DFT results

Ag4Ti3 (I4/mmm)
functional: GGA-PBEsol
lowest optical phonon frequency at Γ (imaginary shown as negative): 86.29 1/cm

ZnMg5S3Se3 (R3)
functional: GGA-PBEsol
lowest optical phonon frequency at Γ (imaginary shown as negative): 63.52 1/cm

rock-salt InP (Fm-3m), -2.25% uniaxial strain along [111]
functional: GFN1-xTB (tight binding)
lowest optical phonon frequency at Γ (imaginary shown as negative): 236.7 1/cm

Ga5N2Sb3 (Imm2)
functional: GGA-PBEsol
lowest optical phonon frequency at Γ (imaginary shown as negative): -39.59 1/cm

Ag2MgSiS4 (I-42m), in the MgAg2GeS4 lattice
functional: r²SCAN
lowest optical phonon frequency at Γ (imaginary shown as negative): 51.13 1/cm
relative permittivity εr (electronic contribution, averaged over directions): 5.216
direction-averaged n(0): 2.284

Ag3Pd2 (R-3m)
functional: GGA-PBEsol
lowest optical phonon frequency at Γ (imaginary shown as negative): 49.59 1/cm

ordered Ge0.625Si0.375 (Cm), +2% biaxial strain parallel to (010)
functional: HSE
lowest optical phonon frequency at Γ (imaginary shown as negative): 79.03 1/cm

Cu3Ag2Ta (P4mm), under 4 GPa
functional: GGA-PBEsol
lowest optical phonon frequency at Γ (imaginary shown as negative): 79.80 1/cm

AlIn3As2Sb2 (Cmm2)
functional: SevenNet-l3i5 (machine-learned potential)
lowest optical phonon frequency at Γ (imaginary shown as negative): 41.39 1/cm

Al3GaBAs5 (R3m), -2.25% biaxial strain parallel to (0001)
functional: r²SCAN
lowest optical phonon frequency at Γ (imaginary shown as negative): 51.17 1/cm

scheelite-type SrMoO4 (I41/a)
functional: r²SCAN
lowest optical phonon frequency at Γ (imaginary shown as negative): 96.39 1/cm
relative permittivity εr (electronic contribution, averaged over directions): 3.458
direction-averaged n(0): 1.860
refractive index difference ne − no: 0.002
experimental value: refractive index = 1.91 (at 589 nm)

Ga2BN2P (Imm2), +2% uniaxial strain along [001]
functional: GGA-PBEsol
lowest optical phonon frequency at Γ (imaginary shown as negative): 164.4 1/cm
direction-averaged lattice contribution to the thermal conductivity at room temperature: 71.45 W/(m K)
lattice thermal conductivity (κxx + κyy + κzz)/3 at room temperature with one isotope per element: 76.00 W/(m K)

ordered Cd0.75Hg0.25Se (I-42m)
functional: r²SCAN
lowest optical phonon frequency at Γ (imaginary shown as negative): 30.96 1/cm

Mo5Ta (Cmmm), +2% biaxial strain parallel to (001)
functional: r²SCAN
lowest optical phonon frequency at Γ (imaginary shown as negative): 154.0 1/cm

SnAuCu (R-3m)
functional: PET-MAD-S 1.6 (machine-learned potential)
lowest optical phonon frequency at Γ (imaginary shown as negative): 32.88 1/cm

Zr2Si2TeSe (P4mm), +2% biaxial strain parallel to (110)
functional: HSE
lowest optical phonon frequency at Γ (imaginary shown as negative): 81.54 1/cm